Computed values

At the TASK level, an O vacancy with added 2 H near the interface of amorphous Al2O3 on β-Ga2O3(-201) (1.1 Å into the β-Ga2O3 from interface 1) (remark: one site in one model; the passivant doesn't stay bonded at the defect; includes a wider rearrangement of the stack; the same calculation in HSE06 missed its lab check) shows a defect transition energy (+4/+2) measured upward from the top of the β-Ga2O3 valence band of 1.33 eV.